Simulation summary

Compound; Symmetry; Case; Functional; Remark; Heat of formation [eV per atom]
tetragonal Mg2Zn2SSeTe2; P4mm, #99; 1/1 SL; DFT (LDA); doubtful: it includes the strain energy of another functional's geometry; -0.64